First-principles data

* Si0.5Ge0.5(100)-(2×1) slab with one H adsorbed on each atom of the surface dimers, reaction PH3 → PH2* + H* (opening one of the surface's Si-Ge bonds), supercell area of 1.22 nm²: r2SCAN+rVV10 (remark: this method missed its lab check on barriers; one random arrangement of the alloy) activation barrier relative to the adsorbed state 1.61 eV, transition-state energy referenced to the reactants at infinite separation 1.38 eV
* methylated a-SiO2 (SiOCH model) with 2.8 Si-CH3 and 1.4 OH per nm², reaction O-H* + SiH3(NiPr2) → O-SiH3* + HNiPr2 (SiH3(NiPr2) = (diisopropylamino)silane), supercell area of 1.45 nm²: rev-vdW-DF2//r2SCAN+rVV10 (remark: r2SCAN+rVV10 missed its lab check on barriers; one patch of a glass that a learned potential made; the slab may have a lower form) activation barrier relative to the adsorbed state 0.28 eV, transition-state energy referenced to the reactants at infinite separation -0.41 eV